Within PBEsol, Pb3Sn3S4Se2 (space group P3m1, no. 156) (uniaxially strained by -1% along [11-20]) is found to have a strain-induced change in total energy of 0.479 meV/atom and a uniaxial stress (+ tensile, − compressive) of -0.600 GPa.

Within PBEsol, CaCdNb4O12 (space group C2/m) (-0.5% uniaxial strain along [010]) is found to have a strain-induced change in total energy of 0.203 meV/atom and a uniaxial stress (+ tensile, − compressive) of -0.886 GPa.

Within MACE-MPA-0 (machine-learned potential), Zr4PtCu intermetallic (space group I422, no. 97) (-1% biaxial strain parallel to (100)) is found to have a strain-induced change in total energy of 1.468 meV/atom and an average of the two in-plane principal stresses (tension taken as positive) of -1.199 GPa.

Within MACE-MPA-0 (machine-learned potential), Ti5TaSb2 (space group P-4m2) (-1% uniaxial strain along [001]) is found to have a strain-induced change in total energy of 1.147 meV/atom and a uniaxial stress (+ tensile, − compressive) of -2.105 GPa.